{"compound": "AlInO3", "space_group": "Imma", "system": "biaxially strained by -1% in the (010) plane", "method": "PBE", "largest O–ligand distance in the first coordination shell [Å]": 2.059, "out-of-plane strain normal to (010) [%]": 0.839}
{"compound": "ordered Hf0.25Zr0.5Ti0.25O2", "space_group": "Pmm2", "system": "at 6 gigapascals", "method": "PBEsol", "largest O–ligand distance in the first coordination shell [Å]": 2.595, "volumetric strain [%]": -2.185}
{"compound": "Cu5In3O4", "space_group": "Pm", "system": "at 6 gigapascals", "method": "PBEsol", "largest O–ligand distance in the first coordination shell [Å]": 1.939, "volumetric strain [%]": -10.51}
{"compound": "Ti3Ba3O8", "space_group": "C2/m", "system": "-2% uniaxial deformation along [100]", "method": "PBE", "largest O–ligand distance in the first coordination shell [Å]": 2.044, "avg. transverse strain εT [%]": 0.443}
{"compound": "ordered Rb3Ga0.5Al0.5O3", "space_group": "Cm", "system": "biaxially strained by -3.6% in the (001) plane", "method": "PBE", "largest O–ligand distance in the first coordination shell [Å]": 1.967, "out-of-plane strain normal to (001) [%]": 4.470}
{"compound": "lithium metaborate", "space_group": "P21/c", "system": "-1.5% uniaxial deformation along [001]", "method": "PBEsol", "largest O–ligand distance in the first coordination shell [Å]": 1.413, "avg. transverse strain εT [%]": 0.047}
{"compound": "TaScBa2O6", "space_group": "Pmm2", "system": "biaxially strained by -3% in the (010) plane", "method": "PBEsol", "largest O–ligand distance in the first coordination shell [Å]": 2.247, "out-of-plane strain normal to (010) [%]": 1.988}
{"compound": "ordered Mg0.4Zn0.6O", "space_group": "Imm2", "system": "-1% uniaxial deformation along [100]", "method": "PBEsol", "largest O–ligand distance in the first coordination shell [Å]": 1.982, "avg. transverse strain εT [%]": 0.355}
{"compound": "γ-TaNO", "system": "biaxially strained by +1.6% in the (001) plane", "method": "r2SCAN", "largest O–ligand distance in the first coordination shell [Å]": 2.004, "out-of-plane strain normal to (001) [%]": -0.875}
{"compound": "lithium iron(III) pyrophosphate", "space_group": "P21", "system": "biaxially strained by -3% in the (001) plane", "method": "PBEsol", "largest O–ligand distance in the first coordination shell [Å]": 1.620, "out-of-plane strain normal to (001) [%]": 1.629}
{"compound": "SnPb3O4", "space_group": "Pm", "system": "biaxially strained by +1% in the (001) plane", "method": "rev-vdW-DF2", "largest O–ligand distance in the first coordination shell [Å]": 2.497, "out-of-plane strain normal to (001) [%]": -0.506}
{"compound": "NbZrHf2O8", "space_group": "Pmm2", "system": "biaxially strained by +2% in the (001) plane", "method": "PBEsol", "largest O–ligand distance in the first coordination shell [Å]": 2.614, "out-of-plane strain normal to (001) [%]": -0.820}